Computed values

According to SevenNet-l3i5 (machine-learned potential), Sc₄CuAgAl₂ (space group P4/mmm, #123) has a mixing energy relative to Sc₂CuAl and Sc₂AgAl in the Fm3̄m structure of -0.334 meV per atom.